Task: estimate the r²SCAN result for an O atom (bonded to 1 In, 2 Ga and 1 Zn; 2.51 Å from the defect) at an O vacancy holding two H (charge +2; as one H on metal and a hydroxyl; the missing O was bonded to 1 In, 1 Ga and 2 Zn; nearest metals Ga at 1.8 Å, Zn at 2.1 Å, In at 2.3 Å, Zn at 2.5 Å and Zn at 3.3 Å) in non-crystalline InGaZnO₄ formed by cooling at 270 kelvin per picosecond (remark: such values missed their lab check; a learned potential made the glass).
Answer: C_Q (e²qQ/h) of ¹⁷O 1.96 MHz and electric-field-gradient (EFG) asymmetry η 0.12

Q: What does r2SCAN-D4//PBE0-D3(BJ) give for the gas-phase reaction Y(hfac)3 + H2O → Y(OH)(hfac)2 + Hhfac (hfac: hexafluoroacetylacetonato) (remark: not checked against measurements)?
A: The ΔH_298K for the reaction is 103.1 kJ mol⁻¹.

Q: What does HSE06 on r2SCAN+rVV10 geometries give for a free-standing (100) film of 2 cation layers cut from cubic (Fm-3m) HfO2 (bare, held to its symmetry) (remark: not checked against measurements; keeps its phase only while its symmetry is held; the k-mesh can miss a band edge)?
A: The average ionization potential of the two surfaces is 8.09 eV, the EA (average of both surfaces) is 5.92 eV and the computed E_gap (counting any surface states) is 2.17 eV.

Q: What does ωB97M-V//ωB97X-D3(BJ) give for the gas-phase dissociation TeH(SiMe3)⁺ → TeH⁺ + SiMe3 (remark: not checked against measurements)?
A: The ΔE of dissociation at 0 K is 4.11 eV.